Calculated properties

According to transition-state theory on r2SCAN+rVV10, the reaction Si-O + HBr → Si-Br + H-O of one molecule with one Si-O bond in Si30C10O55H30 model of organosilicate glass (SiCOH) with a methyl-to-silicon ratio of 1:3 (at one 1.61 Å bond picked as typical, with the attacked Si bonded to 4 O, and the leaving O to 2 Si at an angle of 138° to the bond) (remark: not checked against measurements; the glass is a bond-switching model; rough, as the saddle's unstable mode wasn't resolved; no tunnelling or back reaction) has a pre-exponential factor including the ZPE term at 900 °C (log10 of the value in s⁻¹) of 11.0.
According to transition-state theory on r2SCAN+rVV10, the reaction Hf-O + H2S → Hf-SH + H-O of one molecule with one Hf-O bond in HfO2 (amorphous) (at one 2.01 Å bond picked as typical, with the attacked Hf bonded to 5 O, and the leaving O to 3 Hf at angles of 104° and 137° to the bond) (remark: not checked against measurements; a learned potential made the glass; other bonds change too; the attacked bond doesn't fully break; no tunnelling or back reaction) has a pre-exponential factor including the ZPE term at 25 °C (log10 of the value in s⁻¹) of 14.2, a pre-exponential factor including the ZPE term at 400 °C (log10 of the value in s⁻¹) of 13.5 and a pre-exponential factor including the ZPE term at 900 °C (log10 of the value in s⁻¹) of 13.3.